r2SCAN meta-GGA predicts that tetragonal Mg3ZnS4 [I-42m] has a computed bandgap energy of 3.72 eV.

HSEsol gives trigonal K7NaCa8Bi8Cl48 [P-3] a computed bandgap energy of 5.13 eV.

DD-RSH-CAM with spin-orbit coupling predicts that InGaO3 II has a computed bandgap energy of 4.56 eV. When InGaO3 (β-Ga2O3 type, C2/m) is measured, the band gap is 3.3 eV (approximate).

HSE06 hybrid DFT gives rhombohedral RbNdS2 [R-3m] (remark: 4f levels left out) a computed bandgap energy of 3.13 eV.

HSE06 hybrid DFT predicts that stannite-type Cu2HgGeTe4 has a computed bandgap energy of 0.34 eV.

HSE06 hybrid DFT predicts that monoclinic BaC2O2N4·3H2O [P21/c] has a computed bandgap energy of 5.90 eV.

HSE06 hybrid DFT predicts that CrSI [Pmmn] has a computed bandgap energy of 1.40 eV.

r2SCAN meta-GGA predicts that tetragonal Cd2OS [I-42d] has a computed bandgap energy of 0.65 eV.